* rhombohedral Y2N [R-3m]: DFT-r2SCAN formation enthalpy -1.24 eV/atom